Computed values

At the GGA-PBEsol level, a Nb-on-Si substitution in Mg2SiO4 (magnesium orthosilicate) (space group P-3m1) (1 out of 6) shows a net spin magnetisation per cell of 1 Bohr magnetons and a maximum local spin moment of 0.458 Bohr magnetons.
According to GGA-PBEsol, a neutral Mn vacancy in Ba3Mn2WO9 (space group P-3m1) (30-atom cell) has a net spin magnetisation per cell of 9 Bohr magnetons and a maximum local spin moment of 2.636 Bohr magnetons.
At the r2SCAN+D3(BJ)-ATM level, a neutral Ti-on-Zn antisite in ordered Hf0.5Ti0.5Zn (space group P4/mmm) (32 atoms per supercell) (remark: doubtful: the moment doesn't fit the electron count, so bands are partly filled on this k-mesh) shows a net spin magnetisation per cell of 1.755 Bohr magnetons and a maximum local spin moment of 1.405 Bohr magnetons.
At the SCAN+rVV10 level, a neutral Ta vacancy (site 2 of 2) in LaAlTa2O8 (space group Cm) (48-atom cell) shows a net spin magnetisation per cell of 1 Bohr magnetons and a maximum local spin moment of 0.696 Bohr magnetons.
According to GGA-PBEsol, Ti substituting for Cr in HfCrRuAl (space group F-43m) (1 in 8) has a net spin magnetisation per cell of 22 Bohr magnetons and a maximum local spin moment of 2.643 Bohr magnetons.
At the r²SCAN level, a neutral vacant Te site (site 7 of 7) in ScGeSb3Te7 (space group P3m1) (36 atoms per supercell) (remark: doubtful) shows a net spin magnetisation per cell of 0.217 Bohr magnetons and a maximum local spin moment of 0.043 Bohr magnetons.
According to vdW-DF2, a Nb-on-Mo substitution in Mo2VCsO8 (space group P-3) (1 out of 6) has a net spin magnetisation per cell of 5 Bohr magnetons and a maximum local spin moment of 1.377 Bohr magnetons.
According to GGA-PBEsol, As substituting for S in CsLiFeS2 (space group Cmme) (1 in 12) has a net spin magnetisation per cell of 20.96 Bohr magnetons and a maximum local spin moment of 3.145 Bohr magnetons.
According to BEEF-vdW, a Sb-on-S substitution in In4HgP4S (space group R3m) (1 out of 4) (remark: doubtful: the moment doesn't fit the electron count, so bands are partly filled on this k-mesh) has a net spin magnetisation per cell of 0.756 Bohr magnetons and a maximum local spin moment of 0.146 Bohr magnetons.
According to TASK, a P-on-S substitution (site 2 of 2) in ordered SrS0.8Se0.2 (space group C2/m) (1 out of 12) has a net spin magnetisation per cell of 0.993 Bohr magnetons and a maximum local spin moment of 0.351 Bohr magnetons.
At the LDA level, a Ti-on-As substitution (3-fold site) in As2Se3 (arsenic triselenide) (space group C2/m) (1 out of 12) (remark: doubtful) shows a net spin magnetisation per cell of 0.261 Bohr magnetons and a maximum local spin moment of 0.166 Bohr magnetons.
At the GGA-PBEsol level, a Zr-on-Mg substitution in antifluorite magnesium germanide (space group Fm-3m) (1 out of 16) (remark: doubtful: the moment doesn't fit the electron count, so bands are partly filled on this k-mesh) shows a net spin magnetisation per cell of 1.484 Bohr magnetons and a maximum local spin moment of 0.388 Bohr magnetons.